{"formula": "clean aluminum (111) surface", "case": "ordered monolayer of the phosphonic acid C12H24F3O3P (R-PO(OH)2 → RPO3H* + ½ H2, R = 12,12,12-trifluorododecyl), Γ = 4.84 molecules nm⁻², 1/cell", "xc": "rev-vdW-DF2", "remark": "this kind of calculation missed its lab check; such changes were mostly too negative; a thicker slab binds a little more weakly", "Φ_coated − Φ_uncoated [eV]": -0.46}
{"formula": "clean nickel (111) surface", "case": "ordered monolayer of the phosphonic acid C12H27O3P (R-PO(OH)2 → RPO3H* + ½ H2, R = dodecyl), Γ = 3.85 molecules nm⁻², 1/cell", "xc": "r²SCAN+rVV10 on rev-vdW-DF2 geometries", "remark": "this kind of calculation missed its lab check; such changes were mostly too negative", "Φ_coated − Φ_uncoated [eV]": -1.07}
{"formula": "bare monoclinic HfO2(-111)", "case": "ordered monolayer of the phosphonic acid C7H9O3P (R-PO(OH)2 → RPO3H* + H*, R = benzyl, H* on a surface anion), 2.29 molecules per nm², 1 per cell", "xc": "optB88-vdW on rev-vdW-DF2 geometries", "remark": "this kind of calculation missed its lab check; such changes were mostly too negative; protons moved, so the layer isn't quite the equation's product", "change in work function after coating, taken as the vacuum-level step with band bending neglected [eV]": -0.92}
{"formula": "uncoated NiAl(110) substrate", "case": "ordered monolayer of the alkyne C8H6 (R-C≡CH → RCC* + ½ H2, R = phenyl), Γ = 4.33 molecules nm⁻², 2/cell", "xc": "optB88-vdW on rev-vdW-DF2 geometries", "remark": "this kind of calculation missed its lab check; such changes were mostly too negative; noisy by about 0.05 eV", "Φ_coated − Φ_uncoated [eV]": -1.55}
{"formula": "uncoated RuAl(110) substrate", "case": "ordered monolayer of the carboxylic acid C12H22O2 (R-COOH → RCOO* + ½ H2, R = undec-10-enyl), Γ = 5.32 molecules nm⁻², 2/cell", "xc": "r²SCAN+rVV10 on rev-vdW-DF2 geometries", "remark": "this kind of calculation missed its lab check; r2SCAN+rVV10's magnetism here may be an artefact; such changes were mostly too negative", "Φ_coated − Φ_uncoated [eV]": -1.23}
{"formula": "clean silver (111) surface", "case": "ordered monolayer of the carboxylic acid C7H5F9O2 (R-COOH → RCOO* + ½ H2, R = 1H,1H,2H,2H-perfluorohexyl), Γ = 3.47 molecules nm⁻², 1/cell", "xc": "rev-vdW-DF2", "remark": "this kind of calculation missed its lab check; such changes were mostly too negative", "Φ_coated − Φ_uncoated [eV]": 1.40}
{"formula": "bare rutile TiO2(110)", "case": "ordered monolayer of the phosphonic acid C18H39O3P (R-PO(OH)2 → RPO3H* + H*, R = octadecyl, H* on a surface anion), 3.49 molecules per nm², 2 per cell", "xc": "BEEF-vdW on rev-vdW-DF2 geometries", "remark": "this kind of calculation missed its lab check; sensitive to the slab's thickness; such changes were mostly too negative; protons moved, so the layer isn't quite the equation's product", "change in work function after coating, taken as the vacuum-level step with band bending neglected [eV]": -1.35}
{"formula": "uncoated GaN(10-10) substrate", "case": "ordered monolayer of the thiol C6H5F9S (R-SH → RS* + H*, R = 1H,1H,2H,2H-perfluorohexyl, H* on a surface anion), Γ = 2.43 molecules nm⁻², 2/cell", "xc": "BEEF-vdW on rev-vdW-DF2 geometries", "remark": "this kind of calculation missed its lab check; such changes were mostly too negative", "change in work function after coating, taken as the vacuum-level step with band bending neglected [eV]": 0.05}
{"formula": "wurtzite ZnO, clean (10-10) surface", "case": "ordered monolayer of the phosphonic acid C6H2F5O3P (R-PO(OH)2 → RPO3H* + H*, R = pentafluorophenyl, H* on a surface anion), Γ = 3.98 molecules nm⁻², 2/cell", "xc": "rev-vdW-DF2", "remark": "this kind of calculation missed its lab check; such changes were mostly too negative; protons moved, so the layer isn't quite the equation's product", "change in work function after coating, taken as the vacuum-level step with band bending neglected [eV]": 1.11}